Simulation summary

Calculations on I substituting for C (I(C)) in 3C-SiC (charge state +1, free-carrier scattering neglected) with HSE06 (partly with r2SCAN force constants) + T-matrix and Boltzmann transport (remark: the same calculation in r2SCAN missed its lab check on dopants that give free carriers; the defect's scattering is probably a little low; may not be converged in the phonon mesh; rough, as it's largely extrapolated to long waves; from a small supercell, whose images affect the defect strongly) yield a κph (T = 300 K, n_def = 1 × 10²¹ cm⁻³) of 53.5 W/m·K. With r2SCAN + T-matrix and Boltzmann transport, we obtain for Ag substituting for Zn (Ag(Zn)) in ZnInGaO4 (R3m) (ordered host, defect charge +1, defect density 1E20/cm³, carrier scattering of phonons omitted, direction-averaged) (remark: this method missed its lab check on dopants that give free carriers; the defect's scattering is probably a little low; the real, disordered material conducts heat much less well) a phonon thermal conductivity kph at 300 K for a Casimir length of 20 nm of 4.85 W/m·K, a phonon thermal conductivity kph at 300 K for a Casimir length of 100 nm of 7.86 W/m·K and a phonon thermal conductivity kph at 300 K for a Casimir length of 1000 nm of 12.6 W/m·K.